* W_Ru at the Σ7 (321)[-111] STGB in CsCl-type RuAl, 3.0 solute atoms per nm²: PBEsol + Landauer transport (remark: the same calculation in r2SCAN missed its lab check on pure metals' clean boundaries; the solute changed the boundary's structure; may not be converged) added area-specific resistance vs. the undoped boundary 0.47 fΩ m², specific resistance 1.53 fΩ m², mean electron reflection probability 67.7 %, ballistic Landauer conductance per unit area 0.4414 ×10¹⁵ S/m²
* amorphous La2O3, reaction La-O + NH3 → La-NH2 + H-O of one molecule with one La-O bond, at one 2.36 Å bond picked as typical, with the attacked La bonded to 6 O, and the leaving O to 4 La at angles of 100°, 120° and 133° to the bond: rev-vdW-DF2 on r2SCAN+rVV10 geometries (remark: barely checked against measurements; a learned potential made the glass; other bonds change too; probably about 0.2 eV too low, to judge by coupled cluster on molecules; the search is unsure in glasses with a metal; the attacked bond doesn't fully break; a higher saddle may lie on the way) E_TS (vs. free gas + empty glass) 1.15 eV